Computed values

formula, system, functional, remark, result
H elimination from the CH3CH(CH2)CH3 ligand of Ti(CH3CH(CH2)CH3)(CH3)Cl2* to give Ti(CH3C(CH2)CH3)(CH3)Cl2* and H* on Al-terminated Al3Ti(110), -, harmonic transition-state theory on rev-vdW-DF2, this method missed its lab check on barriers; further bonds break past the saddle, "decadic logarithm of the forward rate coefficient in s⁻¹ at 200 °C 4.3; decadic logarithm of the forward rate coefficient in s⁻¹ at 300 °C 5.8; decadic logarithm of the forward rate coefficient in s⁻¹ at 400 °C 6.9; lg(k_rev/s⁻¹) at 300 °C, site-normalised, unit coverages 8.9"
the reaction Al(CH3CH(CH2)CH3)2(CH2CHCH2)* → Al(CH3CH(CH2)CH3)2* + CH2CHCH2* on Al/Ni-terminated NiAl(110), -, harmonic transition-state theory on RPBE//rev-vdW-DF2, "the reactant is unbound in this method, so this means little", decadic logarithm of the forward rate coefficient in s⁻¹ at 200 °C 10.9; decadic logarithm of the forward rate coefficient in s⁻¹ at 300 °C 11.2; decadic logarithm of the forward rate coefficient in s⁻¹ at 400 °C 11.4
NH3* decomposition to NH2* + H* over Ru(0001) in the presence of coadsorbed ethylcyclopentadienyl (EtCp) at 1.9 nm⁻², surface cell area 1.59 nm², harmonic transition-state theory on rev-vdW-DF2, this method missed its lab check on clean surfaces' barriers, "decadic logarithm of the forward rate coefficient in s⁻¹ at 200 °C 3.5; decadic logarithm of the forward rate coefficient in s⁻¹ at 300 °C 5.1; decadic logarithm of the forward rate coefficient in s⁻¹ at 400 °C 6.3; lg(k_rev/s⁻¹) at 300 °C, site-normalised, unit coverages 1.7; log10 of the unblocked reaction probability per gas-surface encounter at 300 °C (no blocking by the layer) -4.3"
surface reaction HCOOH(ads) + F(ads) → HCOO(ads) + HF(ads) on Ir(111) bearing 11.6 preadsorbed F per nm², surface cell area 1.03 nm², harmonic transition-state theory on rev-vdW-DF2, "this method missed its lab check on clean surfaces' barriers; only an estimate, as no saddle converged; may be too fast, as any rise to the separated fragments isn't counted", "log10(k_f/s⁻¹) at 200 °C, per site at unit coverages 7.8; log10(k_f/s⁻¹) at 300 °C, per site at unit coverages 8.9; log10(k_f/s⁻¹) at 400 °C, per site at unit coverages 9.6"